Simulation summary

- ScCoSi (Pnma): r2SCAN crystal density 5.04 g/cc, energy relative to the most stable decomposition products -58 meV atom⁻¹, cohesive energy 5.25 eV atom⁻¹, DOS(E_F) 0.32 per eV per atom
- Cu2VO7As (Cm): r2SCAN+U crystal density 4.44 g/cc, energy relative to the most stable decomposition products 9 meV atom⁻¹
- Mo3Gd2O12 (C2/c): r2SCAN+U crystal density 5.63 g/cc, energy relative to the most stable decomposition products -20 meV atom⁻¹ [experiment: Mo3Gd2O12 (phase not stated): density 4.6 g/cm³]
- anti-Ruddlesden-Popper Sr4P2O (I4/mmm): r2SCAN+rVV10 crystal density 3.90 g/cc, energy relative to the most stable decomposition products -32 meV atom⁻¹, cohesive energy 4.34 eV atom⁻¹
- Al3Y6O (Cmc2_1): r2SCAN crystal density 4.09 g/cc, energy relative to the most stable decomposition products 87 meV atom⁻¹, cohesive energy 4.69 eV atom⁻¹, DOS(E_F) 0.68 per eV per atom
- MgCN2 (R-3m): r2SCAN+rVV10 crystal density 2.50 g/cc, energy relative to the most stable decomposition products -325 meV atom⁻¹, cohesive energy 5.57 eV atom⁻¹
- Ca2Bi2O5 (P-1): r2SCAN+rVV10 crystal density 6.59 g/cc, energy relative to the most stable decomposition products 9 meV atom⁻¹, cohesive energy 4.86 eV atom⁻¹ [experiment: density 6.468 g/cm³ (from XRD lattice parameters)]
- Pb2Fe13 (P-1): r2SCAN crystal density 9.41 g/cc, energy relative to the most stable decomposition products 200 meV atom⁻¹, cohesive energy 4.22 eV atom⁻¹, DOS(E_F) 0.59 per eV per atom
- Zn4BaKAs4 (P4/mmm): r2SCAN+rVV10 crystal density 5.40 g/cc, energy relative to the most stable decomposition products 29 meV atom⁻¹, cohesive energy 2.83 eV atom⁻¹, DOS(E_F) 0.34 per eV per atom
- Cu3Pt4Ge (I4/mmm): r2SCAN crystal density 15.77 g/cc, energy relative to the most stable decomposition products 6 meV atom⁻¹, cohesive energy 5.06 eV atom⁻¹, DOS(E_F) 0.34 per eV per atom
- TlSc3N (Pm-3m): r2SCAN crystal density 6.65 g/cc, energy relative to the most stable decomposition products -109 meV atom⁻¹, cohesive energy 4.99 eV atom⁻¹, DOS(E_F) 0.46 per eV per atom
- Pd3Ti2 (Cmcm): PBEsol crystal density 9.15 g/cc, energy relative to the most stable decomposition products 6 meV atom⁻¹, DOS(E_F) 0.76 per eV per atom
- Ga2V5C3 (R-3m): r2SCAN crystal density 6.37 g/cc, energy relative to the most stable decomposition products -1 meV atom⁻¹, cohesive energy 5.77 eV atom⁻¹, DOS(E_F) 0.51 per eV per atom
- Ag2S (Cmcm): r2SCAN crystal density 6.73 g/cc, energy relative to the most stable decomposition products -46 meV atom⁻¹, cohesive energy 3.01 eV atom⁻¹ [experiment: Ag2S (P21/c): cohesive energy 3.03 eV per atom (heats of formation); Ag2S (acanthite/argentite): density 7.248 g/cm³]
- Sr2Pd4As3 (I-4m2): r2SCAN crystal density 7.32 g/cc, energy relative to the most stable decomposition products -7 meV atom⁻¹, cohesive energy 4.07 eV atom⁻¹, DOS(E_F) 0.37 per eV per atom
- Ni4ZrAs2 (P4_2/mnm): r2SCAN crystal density 8.59 g/cc, energy relative to the most stable decomposition products -14 meV atom⁻¹, cohesive energy 4.85 eV atom⁻¹, DOS(E_F) 0.72 per eV per atom
- Ag5CsS3 (Pmma): r2SCAN crystal density 5.91 g/cc, energy relative to the most stable decomposition products 22 meV atom⁻¹, cohesive energy 3.03 eV atom⁻¹
- NiMnAs (Pnma): r2SCAN crystal density 7.53 g/cc, energy relative to the most stable decomposition products 15 meV atom⁻¹, cohesive energy 3.98 eV atom⁻¹, DOS(E_F) 0.24 per eV per atom
- MnLuSi (Pnma): r2SCAN crystal density 8.00 g/cc, energy relative to the most stable decomposition products -31 meV atom⁻¹, cohesive energy 4.73 eV atom⁻¹, DOS(E_F) 0.69 per eV per atom
- Ti3PtN (R-3c): r2SCAN crystal density 8.60 g/cc, energy relative to the most stable decomposition products -46 meV atom⁻¹, cohesive energy 6.26 eV atom⁻¹, DOS(E_F) 0.54 per eV per atom
- Sc7BCl12 (R3), no spin: r2SCAN crystal density 2.85 g/cc, cohesive energy 4.63 eV atom⁻¹, DOS(E_F) 0.558 per eV per atom
- Fe7Ta6 mu phase: r2SCAN+rVV10 crystal density 13.35 g/cc, energy relative to the most stable decomposition products -4 meV atom⁻¹, cohesive energy 6.60 eV atom⁻¹, DOS(E_F) 0.79 per eV per atom
- AlOs2Tb2 (Immm): r2SCAN crystal density 11.71 g/cc, energy relative to the most stable decomposition products 14 meV atom⁻¹, DOS(E_F) 0.74 per eV per atom
- AlZnPSe (Pmm2): r2SCAN crystal density 3.90 g/cc, energy relative to the most stable decomposition products 41 meV atom⁻¹, cohesive energy 3.50 eV atom⁻¹
- Y2RhGe (Amm2): r2SCAN crystal density 6.61 g/cc, energy relative to the most stable decomposition products 45 meV atom⁻¹, cohesive energy 5.31 eV atom⁻¹, DOS(E_F) 0.63 per eV per atom
- Ni4LuP2 (P4_2/mnm): r2SCAN crystal density 9.04 g/cc, energy relative to the most stable decomposition products -10 meV atom⁻¹, cohesive energy 5.11 eV atom⁻¹, DOS(E_F) 0.66 per eV per atom
- ZnNd4Se3 (I4/mmm): r2SCAN crystal density 6.77 g/cc, energy relative to the most stable decomposition products -1 meV atom⁻¹, DOS(E_F) 0.38 per eV per atom
- Ti2HfN4 (Cmcm): r2SCAN crystal density 7.62 g/cc, energy relative to the most stable decomposition products 27 meV atom⁻¹, cohesive energy 6.72 eV atom⁻¹, DOS(E_F) 0.06 per eV per atom
- GaCu4Ho2Si3 (P4mm): r2SCAN crystal density 7.82 g/cc, energy relative to the most stable decomposition products -1 meV atom⁻¹, DOS(E_F) 0.27 per eV per atom
- MoYN3 (C2/c): r2SCAN crystal density 5.06 g/cc, energy relative to the most stable decomposition products -63 meV atom⁻¹, cohesive energy 5.93 eV atom⁻¹
- V4Cr3MnO16 (P2/m): r2SCAN+U crystal density 4.01 g/cc, energy relative to the most stable decomposition products 10 meV atom⁻¹
- MgTi2N3 (P-3m1): r2SCAN crystal density 4.65 g/cc, energy relative to the most stable decomposition products -1 meV atom⁻¹, cohesive energy 5.94 eV atom⁻¹, DOS(E_F) 0.25 per eV per atom